When MgTiO3 (R-3) is measured, the formation enthalpy is -1572.6 kJ/mol (298.15 K, solution calorimetry).
Task: estimate the optB86b-vdW result for MgTiO3 (C2/m, monoclinic) (remark: doubtful: it includes the strain energy of another functional's geometry).
Answer: E_form -3.14 eV atom⁻¹